First-principles data

SCAN gives Cu4TiMg in F-43m (constrained to the MgHfCu4 lattice) a density of states within about 0.2 eV of the Fermi level of 0.513 states/eV per atom.